Computed values

Calculations on a Si atom (bonded to 4 O at 1.57 to 1.66 Å; bonded to the added O; 3.2 Å into the amorphous SiO2 from the interface) at a Si dangling bond (backed by three O) with added O (charge -1; 3.0 Å into the amorphous SiO2 from the interface) in a stack of SiO2/Si(001) stack with r2SCAN ΔSCF on HSE06 geometries (remark: atoms' shifts narrowly missed their lab check; one small model of the interface; a bond of the stack has broken; the frozen core made Si's shifts 12% too large in test molecules; includes this model's interface dipole) yield a core-level Si 2p binding-energy shift (relative to the mean line inside the Si without the defect) of 2.62 eV.
With r2SCAN ΔSCF, we obtain for Sn on Si's site next to interstitial F in diamond cubic Si (Fd-3m) (charge -1, atom: Si with 1 F at 1.82 Å, 3 Si at 2.36 Å and 1 Sn at 2.61 Å, 1.8 Å from the defect) (remark: such values missed their lab check; one k-point can split like atoms by about 0.3 eV; the frozen core may make Si's shifts 10 to 20% too large) a core-level Si 2p binding-energy shift (relative to the perfect crystal) of -0.07 eV, an initial-state part of the Si 2p shift (relative to the perfect crystal) of -0.09 eV and a final-state (screening) part of the Si 2p shift (relative to the perfect crystal) of 0.02 eV.